strontium tantalum hydride (SrTaH7) [P21/m], at 9 GPa / LMBJ (remark: doubtful) / reciprocal of the direction-averaged inverse hole effective mass: 1.060 m_e
CH3F2NOS [P-1], at 0.5 GPa / rVV10 (remark: doubtful: two programs disagree under rVV10) / reciprocal of the direction-averaged inverse hole effective mass: 5.235 m_e
Sr2BiTaO6 [Fm-3m], on the lattice of Ba2BiTaO6 / TPSS / reciprocal of the direction-averaged inverse hole effective mass: 0.364 m_e
titanium chloride (TiCl2) [Fmm2], +1% biaxial strain in the (010) plane / OFR2 (remark: doubtful) / reciprocal of the direction-averaged inverse hole effective mass: 1.467 m_e
C4O2S4 [P21/c] / rVV10 / reciprocal of the direction-averaged inverse hole effective mass: 3.005 m_e
potassium indium bismuth bromide (K2InBiBr6) [R3] / DFT (PBEsol) / reciprocal of the direction-averaged inverse hole effective mass: 0.250 m_e / Voigt–Reuss–Hill shear modulus: 4.70 GPa / VRH-averaged elastic modulus E: 12.86 GPa / elastic constant C11: 23.62 GPa / elastic constant C12: 15.13 GPa
C6H4BCl3N2Se [C2/m], at 4.5 GPa / r2SCAN+rVV10 (remark: doubtful) / reciprocal of the direction-averaged inverse hole effective mass: 1.700 m_e
KClF6 [R-3m] / HSE06 hybrid DFT (remark: doubtful) / reciprocal of the direction-averaged inverse hole effective mass: 4.572 m_e
tin oxide (SnO) [Pca21], +3% uniaxial strain along [100] / r2SCAN+rVV10 / reciprocal of the direction-averaged inverse hole effective mass: 0.841 m_e / median of the energy distribution of optical transitions: 4.538 eV / E_strained − E_unstrained: 2.273 meV atom⁻¹ / uniaxial stress σ (positive in tension): 1.495 GPa
Hf4O4TeS3 [Amm2] / rev-vdW-DF2 (remark: doubtful) / reciprocal of the direction-averaged inverse hole effective mass: 0.334 m_e
potassium sodium lanthanum fluoride (K2NaLaF6) [P4/mbm] / BLYP+D3 (remark: doubtful) / reciprocal of the direction-averaged inverse hole effective mass: 4.059 m_e
Sn5Ge3O8 [I4mm] / TM / reciprocal of the direction-averaged inverse hole effective mass: 1.163 m_e / median of the energy distribution of optical transitions: 4.365 eV
ilmenite-type ZnSnO3 [R-3], -3% uniaxial strain along [0001] / mBJ / reciprocal of the direction-averaged inverse hole effective mass: 2.961 m_e
BaRa2In3Si3H3 [R3] / DFT (PBEsol) / reciprocal of the direction-averaged inverse hole effective mass: 0.132 m_e / Voigt–Reuss–Hill shear modulus: 32.91 GPa / VRH-averaged elastic modulus E: 79.35 GPa / elastic constant C11: 112.6 GPa / elastic constant C12: 30.69 GPa
wurtzite-derived Zn2PN3, +2.4% uniaxial strain along [100] / HSE06 hybrid DFT (remark: doubtful) / reciprocal of the direction-averaged inverse hole effective mass: 0.831 m_e
BaAl2ZrO6 [P21/c], at 10 GPa / vdW-DF-C09 / reciprocal of the direction-averaged inverse hole effective mass: 1.411 m_e